Computed values

Task: estimate the DFT-r2SCAN result for a 2D form of Sn4MgGeO6 (remark: doubtful: the cell and its end members may not have kept one structure).
Answer: mixing enthalpy ΔH_mix with respect to MgSn5O6 and MgGe5O6 in the same 2D structure 1.099 meV per atom